{"compound": "reaction Ru(chd)(CO)* → Ru(chd)* + CO* on Ru(10-11)", "system": "chd: 1,3-cyclohexadiene", "method": "r2SCAN+rVV10//rev-vdW-DF2", "remark": "the same calculation in rev-vdW-DF2 missed its lab check; an adsorbate's ring lies on the surface, and has nearly left its metal; the barrier may be far too high, as the path may not begin at the reactant's lowest pose", "activation barrier from the adsorbed reactant [eV]": 0.60}
{"compound": "elementary step Mo(PF3)6* → Mo(PF3)5* + PF3* on the Si-terminated tetragonal MoSi2(112) slab bearing 3.6 I per nm²", "system": "1.65 nm² surface supercell", "method": "rev-vdW-DF2", "remark": "this method missed its lab check on clean surfaces' barriers; the surface itself rearranges; only an estimate, as no saddle converged", "activation barrier from the adsorbed reactant [eV]": 2.96, "energy of the transition state relative to the gas-phase reactant [eV]": 2.35, "energy of the transition state less that on the clean surface, both relative to the gas [eV]": 1.52}
{"compound": "reaction SiH4* → SiH3* + H* on Si-terminated CoSi2(111) precovered with 2.7 Me-amd per nm²", "system": "1.49 nm² cell, Me-amd: N,N'-dimethylacetamidinate", "method": "r2SCAN+rVV10//rev-vdW-DF2", "remark": "the same calculation in rev-vdW-DF2 missed its lab check on clean surfaces' barriers; the layer rearranges into a lower form than its reference; the layer has a lower arrangement that the search missed; counts from the reactant's rearranged layer", "activation barrier from the adsorbed reactant [eV]": 0.47, "reverse activation barrier from the separately adsorbed products [eV]": 1.60}
{"compound": "reaction Ni(CH2CHCH2)(Cp)* → Ni(cyclo[CCHCHCHCH])(CH2CHCH2)* + H* on Si-terminated NiSi2(111) precovered with 15.6 Ni per nm²", "system": "1.15 nm² surface supercell", "method": "RPBE//rev-vdW-DF2", "activation barrier from the adsorbed reactant [eV]": 1.02, "energy of the transition state relative to the gas-phase reactant [eV]": 0.68}
{"compound": "the reaction CH3C(O)2CHCO* → CH3C(CH)(O)O* + CO* on Ir(100)", "method": "r2SCAN+rVV10//rev-vdW-DF2", "remark": "the same calculation in rev-vdW-DF2 missed its lab check", "activation barrier from the adsorbed reactant [eV]": 0.95}
{"compound": "reaction MoO2(acac)2* → MoO2(CH3C(O)CHC(CH2)O)(acac)* + H* on Mo(111)", "system": "acac: acetylacetonate", "method": "rev-vdW-DF2", "remark": "this method missed its lab check", "activation barrier from the adsorbed reactant [eV]": 0.30, "energy of the transition state relative to the gas-phase reactant [eV]": -6.67}
{"compound": "the reaction NH3* → NH2* + H* on Rh(211) precovered with 2.8 CH2CHCH2 per nm²", "system": "1.07 nm² cell", "method": "rev-vdW-DF2", "remark": "this method missed its lab check on clean surfaces' barriers", "activation barrier from the adsorbed reactant [eV]": 1.26, "reverse activation barrier from the separately adsorbed products [eV]": 1.33, "energy of the transition state relative to the gas-phase reactant [eV]": 0.38, "energy of the transition state less that on the clean surface, both relative to the gas [eV]": 0.72}
{"compound": "reaction Ni(CH2CHCH2)(Cp)* → Ni(CH2CHCH)(Cp)* + H* on Ni-terminated δ-Ni2Si(100) (axes b < a < c) precovered with 5.7 CH3 per nm²", "system": "1.05 nm² surface supercell", "method": "RPBE//rev-vdW-DF2", "remark": "the layer rearranges into a higher form than its reference, and a lower one may exist; the reactant is unbound in this method, so this means little", "activation barrier from the adsorbed reactant [eV]": 1.73}
{"compound": "elementary step Al(CH3)2Cl* → Al(CH3)2* + Cl* on the Al/Ni-terminated NiAl(110) surface precovered by 1.2 iPr-amd nm⁻²", "system": "1.64 nm² cell, iPr-amd: N,N'-diisopropylacetamidinate", "method": "rev-vdW-DF2", "remark": "this method missed its lab check on clean surfaces' barriers", "activation barrier from the adsorbed reactant [eV]": 0.39, "energy of the transition state relative to the gas-phase reactant [eV]": -0.53}
{"compound": "elementary step SiH2I2* → SiHI2* + H* on RuSi(110) (CsCl structure, Ru/Si termination) precovered with 12.3 O nm⁻²", "system": "0.97 nm² surface supercell", "method": "optB88-vdW//rev-vdW-DF2", "remark": "the same calculation in rev-vdW-DF2 missed its lab check on clean surfaces' barriers; the surface itself rearranges; the layer rearranges into a lower form than its reference; it may split as it lands; the layer has a lower arrangement that the search missed; counts from the reactant's rearranged layer; the search may have missed a lower arrangement of the layer; may include a further rebuilding of the surface", "activation barrier from the adsorbed reactant [eV]": 0.96}
{"compound": "the reaction Ni(EtCp)2* → Ni(cyclo[C(CHCH3)CHCHCHCH])(EtCp)* + H* on Ni/Si-terminated NiSi(111) precovered with 7.8 Ni per nm²", "system": "1.54 nm² cell", "method": "r2SCAN+rVV10//rev-vdW-DF2", "remark": "the same calculation in rev-vdW-DF2 missed its lab check on clean surfaces' barriers; an adsorbate's ring lies on the surface, and has nearly left its metal", "activation barrier from the adsorbed reactant [eV]": 1.05}
{"compound": "the reaction Ru(acac)2* → Ru(acac)* + acac* on Al-terminated RuAl(100) precovered with 7.4 Al per nm²", "system": "1.61 nm² cell, acac: acetylacetonate", "method": "rev-vdW-DF2", "remark": "this method missed its lab check on clean surfaces' barriers", "activation barrier from the adsorbed reactant [eV]": 0.38}
{"compound": "adsorbed SiI2N(CH3)2 splitting into adsorbed N(CH3)2 and SiI2 on the C54-TiSi2(131) slab (Si/Ti-terminated, axes a < b < c)", "method": "rev-vdW-DF2", "remark": "this method missed its lab check; an adsorbate has partly split; further bonds break past the saddle", "activation barrier from the adsorbed reactant [eV]": 0.66}
{"compound": "I-loss step CH3I* → CH3* + I* on the ScSi(010) slab (Sc/Si-terminated, bulk cell edges c < a < b)", "method": "r2SCAN+rVV10//rev-vdW-DF2", "remark": "the same calculation in rev-vdW-DF2 missed its lab check", "activation barrier from the adsorbed reactant [eV]": 0.03, "energy of the transition state relative to the gas-phase reactant [eV]": -0.91}
{"compound": "Si3H8(ads) → SiH3SiH2SiH2(ads) + H(ads) on TaSi2(10-12) (Si termination, F precoverage 15.7 nm⁻²)", "system": "1.53 nm² surface supercell", "method": "RPBE//rev-vdW-DF2", "remark": "the surface itself rearranges; the layer rearranges into a lower form than its reference; an adsorbed state may be short-lived; it may split as it lands; the layer has a lower arrangement that the search missed; counts from the reactant's rearranged layer; the search may have missed a lower arrangement of the layer; may include a further rebuilding of the surface; the reactant is unbound in this method, so this means little", "activation barrier from the adsorbed reactant [eV]": 1.12}
{"compound": "bond scission of adsorbed PH2 that gives PH* and H* on platinum (111)", "method": "r2SCAN+rVV10//rev-vdW-DF2", "remark": "the same calculation in rev-vdW-DF2 missed its lab check", "activation barrier from the adsorbed reactant [eV]": 0.14}
{"compound": "the reaction Al(CH3)3Cl* → Al(CH3)3* + Cl* on Al-terminated θ-CuAl2(001)", "method": "optB88-vdW//rev-vdW-DF2", "remark": "the same calculation in rev-vdW-DF2 missed its lab check", "activation barrier from the adsorbed reactant [eV]": 0.45}